{"formula": "GaGe2Hf3Ir3", "sg": "P-62m, no. 189", "xc": "r2SCAN+D3(BJ)-ATM", "remark": "doubtful: it includes the strain energy of another functional's geometry", "ΔE_f [eV/atom]": -0.94}
{"formula": "Co4Ni6CuRu", "sg": "I4/mmm", "xc": "r²SCAN", "remark": "doubtful: it includes the strain energy of another functional's geometry", "ΔE_f [eV/atom]": 0.06}
{"formula": "Ni2AuIn2", "sg": "P4/mbm", "xc": "PBEsol", "ΔE_f [eV/atom]": -0.14}
{"formula": "IrRhTaZn", "sg": "I-4m2, no. 119", "xc": "PET-OMat-S (machine-learned potential)", "ΔE_f [eV/atom]": -0.58}
{"formula": "AlAsGa4Sb4", "sg": "R3m, no. 160", "xc": "OFR2", "remark": "doubtful: it includes the strain energy of another functional's geometry", "ΔE_f [eV/atom]": -0.21}
{"formula": "ClI2Li3", "sg": "Imm2, no. 44", "xc": "revTPSS", "remark": "doubtful: it includes the strain energy of another functional's geometry", "ΔE_f [eV/atom]": -1.51}
{"formula": "Bi4ClI3Se4", "sg": "Pm, no. 6", "xc": "r²SCAN", "ΔE_f [eV/atom]": -0.60}
{"formula": "Ir5ScTi4", "sg": "P4/mmm, no. 123", "xc": "HSE06", "remark": "doubtful: it includes the strain energy of another functional's geometry", "ΔE_f [eV/atom]": -1.05}